GaN (gallium mononitride), (Ga$_\text{i}$–Cd$_\text{Ga}$) defect complex, charge +1, spin 1/2, about Cs symmetry, nucleus: Cd with 3 N at 2.05 to 2.21 Å and 1 Ga at 2.43 Å, part of the defect, 2.43 Å from the atom with the most spin by PBEsol on HSE06 geometries (remark: this charge is never the stable one; the isotropic part lacks core polarization) → isotropic ¹¹¹Cd hyperfine coupling a -28.4 MHz, axial ¹¹¹Cd hyperfine coupling b (A∥ = a + 2b) -10.3 MHz